Simulation summary

Ba2Pd4ZnAs3 in P-4m2, Au on the Pd site (site 2 of 3), 1-in-16 replacement by DFT-PBEsol → ΔE_sub 0.44 eV
HfPd3Te7Se in P3m1, S on the Te site (site 2 of 7), 1-in-21 replacement by hybrid DFT (HSE06) (remark: doubtful: it includes the strain energy of another functional's geometry) → ΔE_sub 0.44 eV
Pt7Cu in Fm-3m, Li substituting for Cu, 1 in 4 by DFT (r2SCAN) → ΔE_sub -1.44 eV
Hf2TiInN in P4/mmm, W on the Ti site, 1-in-6 replacement by SOGGA → ΔE_sub 1.67 eV
A15 Nb3Au, Rh on the Au site, 1-in-8 replacement by r²SCAN+SOC → ΔE_sub -0.66 eV
CrAl5 in C2/c, Mo on the Cr site, 1-in-6 replacement by DFT (LDA) (remark: doubtful: it includes the strain energy of another functional's geometry) → ΔE_sub -0.87 eV
tetragonal scheelite bismuth vanadate, Pt on the vanadium site, 1-in-4 replacement by hybrid DFT (HSE06) (remark: doubtful: it includes the strain energy of another functional's geometry) → ΔE_sub 11.08 eV
Hg2STe in I-42d, I on the S site, 1-in-8 replacement by PET-MAD-S 1.6 (machine-learned potential) → ΔE_sub -0.35 eV
CaRhN in P4/mmm, F on the N site, 1-in-8 replacement by DFT-PBEsol → ΔE_sub -1.23 eV
Li4CuBr5 in R3m, Cl substituting for Br (site 3 of 5), 1 in 15 by DFT (r2SCAN) → ΔE_sub -0.24 eV
α-cristobalite germanium dioxide, Fe on the Ge site, 1-in-8 replacement by DFT (LDA) → ΔE_sub 2.81 eV
Ca4PdAg in P4/mcc, Pt substituting for Pd, 1 in 4 by hybrid DFT (HSE06) → ΔE_sub -0.55 eV
Th5Pb3 in P6_3/mcm, Y on the Th site (8-fold site), 1-in-20 replacement by r²SCAN+SOC (remark: doubtful: it includes the strain energy of another functional's geometry) → ΔE_sub -0.34 eV
La5Pb3C in P6_3/mcm, P on the C site, 1-in-4 replacement by MACE-MPA-0 (machine-learned potential) → ΔE_sub -2.92 eV
post-titanite CaGe2O5, Te on the Ge site (6-fold site), 1-in-8 replacement by DFT (LDA) (remark: doubtful: it includes the strain energy of another functional's geometry) → ΔE_sub 4.00 eV
RuAsO4 in I4_1md, N on the O site (next to 2 As and 1 Ru), 1-in-16 replacement by hybrid DFT (HSE06) (remark: doubtful: it includes the strain energy of another functional's geometry) → ΔE_sub 2.65 eV
Pt7Al in Fm-3m, Ge on the Al site, 1-in-4 replacement by optB86b-vdW (remark: doubtful: it includes the strain energy of another functional's geometry) → ΔE_sub 1.41 eV
Ti2As in P31m, Zr on the Ti site (12-fold site), 1-in-18 replacement by OFR2 (remark: doubtful: it includes the strain energy of another functional's geometry) → ΔE_sub 0.54 eV
CaScSn6 in P4/mmm, Nb substituting for Sc, 1 in 4 by DFT-PBEsol → ΔE_sub 2.46 eV
MoP in P3m1, Pb substituting for Mo, 1 in 18 by DFT (r2SCAN) → ΔE_sub 6.11 eV
Hf3Zr3CN3 in P1, Ti substituting for Zr (next to 2 C and 4 N), 1 in 9 by DFT (r2SCAN) → ΔE_sub 0.51 eV
BaTi2Nb2O6 in Cmmm, N on the O site (6-fold site), 1-in-18 replacement by hybrid DFT (HSE06) (remark: doubtful: it includes the strain energy of another functional's geometry) → ΔE_sub 3.28 eV
chalcopyrite zinc tin antimonide, Re on the Zn site, 1-in-8 replacement by DFT-PBEsol → ΔE_sub 2.94 eV
Ni3Au3Te8 in R-3m, In on the Au site (6-fold site), 1-in-6 replacement by DFT (r2SCAN) → ΔE_sub -0.53 eV